Calculated properties

Q: What does LDA give for a 2D sheet of niobium disulfide?
A: The vacuum work function is 6.29 eV.

Q: What does LDA give for GePt2SiTi2 (No. 115) (2 + 2 superlattice)?
A: The ΔH_f is -0.95 eV per atom.

Task: estimate the HSE06 result for a 2D sheet of STeW (two layers, parallel, S over Te).
Answer: calculated VBM–CBM gap 0.57 eV

Task: estimate the rVV10 result for Si3Sn (P3m1) (remark: doubtful: it includes the strain energy of another functional's geometry).
Answer: ΔH_f 0.17 eV per atom

Task: estimate the PET-MAD-S 1.6 (machine-learned potential) result for Hf2CN (P4/mmm) (3 + 3 superlattice).
Answer: volume 12.1 Å³/atom

Task: estimate the SevenNet-0 (machine-learned potential) result for KOSeTl (No. 25).
Answer: highest Γ-point phonon frequency of the simulation cell 354.4 cm-1

Task: estimate the PBE+D3(BJ) result for a 2D sheet of ordered PtS0.5Te0.5.
Answer: ΔH_f -0.10 eV per atom

Q: What does r2SCAN+rVV10 give for a sheet of BiSbSeTe2 (two layers, parallel, Te over Se) (remark: doubtful)?
A: The electron affinity is 4.43 eV.